Simulation summary

r2SCAN run on Ga3InAlN5 (Cm) finished: volume per atom = 9.9 Å³ per atom
PET-OMat-S (machine-learned potential) run on CsCl-type AuLi finished: volume per atom = 15.2 Å³ per atom
PBE run on MoRe (Pm-3m), at 16 GPa finished: volume per atom = 14.7 Å³ per atom
PBE run on La3AgGeS7 (P6_3) finished: volume per atom = 23.4 Å³ per atom
MACE-MPA-0 (machine-learned potential) run on Pb3Ti2SnO9 (Cm) finished: volume per atom = 14.8 Å³ per atom
RPBE run on RbLiClBr (R3m) finished: volume per atom = 31.0 Å³ per atom
PBE run on CdMnTe2 (Cm), +0.75% biaxial strain in the (001) plane finished: volume per atom = 34.2 Å³ per atom
PBE+D3(BJ) run on YBiTe3 (R3m), +0.8% biaxial strain in the (0001) plane finished: volume per atom = 33.5 Å³ per atom